The Al_Hf–Ti_Hf pair in monoclinic HfO₂ (No. 14) (charge 0, spin 1/2, about C1 symmetry, nucleus: O with 1 Ti at 1.89 Å and 2 Hf at 2.12 to 2.21 Å, 2.65 Å from the atom with the most spin) was studied in HSE (remark: a lower, rearranged state exists), where its isotropic part of the ¹⁷O hyperfine tensor equals -9.69 MHz, its ¹⁷O anisotropic HFCC A_aniso (A∥ = A_iso + 2A_aniso) equals -7.44 MHz, its Voronoi atomic spin population ρ equals 0.042 electrons, its N_s↑ − N_s↓ in the atom's PAW sphere equals 0.001 electrons and its atomic p spin population ρ_p (PAW sphere) equals 0.038 electrons.